Calculated properties

HSE run on Rh3Ga5 (P-1, triclinic), Ge_Ga (site 3 of 5), 1 in 20 finished: density of states within about 0.4 eV of the Fermi level = 0.233 states/eV per atom
TASK run on Ba2InGa3 (Fmmm) finished: density of states within about 0.4 eV of the Fermi level = 0.417 states/eV per atom
GGA-PBEsol run on ZrPdIn5 (P4/mmm, tetragonal), Ni_Pd, 16.7% Ni finished: density of states within about 0.4 eV of the Fermi level = 0.489 states/eV per atom
GGA-PBEsol run on Ti2MoCr3 (P4/mmm, tetragonal) finished: density of states within about 0.4 eV of the Fermi level = 1.284 states/eV per atom
optB88-vdW run on Y2Pt3NiGe4 (C222, orthorhombic) finished: density of states within about 0.4 eV of the Fermi level = 0.577 states/eV per atom
vdW-DF3-opt1 run on Y2Au4Zn5 (Fmmm) finished: density of states within about 0.4 eV of the Fermi level = 0.379 states/eV per atom
GGA-PBEsol run on Ti3Pt (Pm-3n, cubic) finished: density of states within about 0.4 eV of the Fermi level = 1.211 states/eV per atom
r2SCAN+SOC run on CaZr3N4 (P63/mmc, hexagonal), Hf_Zr (site 2 of 2), 1 in 18 finished: density of states within about 0.4 eV of the Fermi level = 0.242 states/eV per atom
r2SCAN+SOC run on YScAgIn (F-43m, cubic), In_Ag^0, 32-atom cell finished: density of states within about 0.4 eV of the Fermi level = 0.729 states/eV per atom
HSE run on TaCuGe (Pnma), neutral Ta vacancy, 24-atom cell finished: density of states within about 0.4 eV of the Fermi level = 0.252 states/eV per atom
r2SCAN+rVV10 run on Nb13Pd3 (Amm2), Mo substituting for Nb (site 5 of 7), 1 in 26 finished: density of states within about 0.4 eV of the Fermi level = 0.846 states/eV per atom
OFR2 run on MoReSn2S8 (P1, triclinic), Sb_Sn (site 1 of 2), 1 in 6 finished: density of states within about 0.4 eV of the Fermi level = 0.320 states/eV per atom
vdW-DF-C09 run on Ta6IrRh (Pm-3, cubic) finished: density of states within about 0.4 eV of the Fermi level = 0.626 states/eV per atom
TM run on Ca2Pd3AuAl4 (P-4m2, tetragonal) finished: density of states within about 0.4 eV of the Fermi level = 0.497 states/eV per atom
mBEEF run on Pt8Al2Si (P-1, triclinic), Ag_Pt (10-fold site), 1 in 24 finished: density of states within about 0.4 eV of the Fermi level = 0.411 states/eV per atom
GAM run on Ca2Rh3NiGa4 (P-4m2, tetragonal), Rh_Ga^0 (site 3 of 3), 30-atom cell finished: density of states within about 0.4 eV of the Fermi level = 0.505 states/eV per atom
HSE run on BaRu2BP (I4mm, tetragonal) finished: density of states within about 0.4 eV of the Fermi level = 0.196 states/eV per atom
revTPSS run on A15 Zr3Au finished: density of states within about 0.4 eV of the Fermi level = 1.045 states/eV per atom
MS1 run on Cu7Ge (Fm-3m, cubic) (remark: doubtful) finished: density of states within about 0.4 eV of the Fermi level = 0.307 states/eV per atom
HSE run on Fe2Si3 (P-3m1, trigonal), Ru_Fe, 1 in 18 finished: density of states within about 0.4 eV of the Fermi level = 0.411 states/eV per atom
r²SCAN run on Ti2WGa2 (P4/mbm) finished: density of states within about 0.4 eV of the Fermi level = 0.584 states/eV per atom
HSE run on Rh2PdCu9 (P4/mmm, tetragonal) finished: density of states within about 0.4 eV of the Fermi level = 0.430 states/eV per atom
WC run on Ag2Cu7 (C2/m, monoclinic), N_i^0, 27-atom cell finished: density of states within about 0.4 eV of the Fermi level = 0.283 states/eV per atom
HSE run on BaRhIrSn2 (I-4m2, tetragonal) finished: density of states within about 0.4 eV of the Fermi level = 0.292 states/eV per atom
r2SCAN+SOC run on MgRh2Si (Cmcm), neutral Mg vacancy, 24-atom cell finished: density of states within about 0.4 eV of the Fermi level = 0.532 states/eV per atom
optB86b-vdW run on SrIr2B2 (Fddd, orthorhombic) finished: density of states within about 0.4 eV of the Fermi level = 0.195 states/eV per atom
r²SCAN run on luzonite Cu3AsS4, Co_Cu (site 1 of 2), 1 in 15 finished: density of states within about 0.4 eV of the Fermi level = 0.316 states/eV per atom
rev-vdW-DF2 run on CoPtGeSi (Pmc21, orthorhombic) finished: density of states within about 0.4 eV of the Fermi level = 0.285 states/eV per atom
r²SCAN run on NbPd12Sn3 (P4/mmm, tetragonal), Ge_Sn (site 2 of 2), 1 in 6 finished: density of states within about 0.4 eV of the Fermi level = 0.346 states/eV per atom
GGA-PBEsol run on Sr2ZnGa4Ge3 (P-4m2, tetragonal), Zn_Ge^0 (5-fold site), 30-atom cell finished: density of states within about 0.4 eV of the Fermi level = 0.320 states/eV per atom
rev-vdW-DF2 run on Hf2V3Rh (R-3m, rhombohedral), Va_V^0, 24-atom cell finished: density of states within about 0.4 eV of the Fermi level = 1.076 states/eV per atom
r²SCAN run on Ti2CrN3 (C2/m, monoclinic), Bi_Ti (site 2 of 3), 25% Bi finished: density of states within about 0.4 eV of the Fermi level = 0.252 states/eV per atom, spin polarisation near the Fermi level = 43.63 %, net spin moment of the cell = 5.721 μB, largest spin moment on one atom = 2.508 μB